First-principles data

BrPbSbSr in R3m | rev-vdW-DF2 | atomic volume: 35.6 Å³/atom
HLuO in R-3m | MACE-MPA-0 (machine-learned potential) | modulus of rigidity (Hill average): 65.32 GPa | E_Hill: 164.4 GPa | c11: 224.0 GPa | c12: 98.69 GPa | c13: 52.27 GPa | c33: 181.6 GPa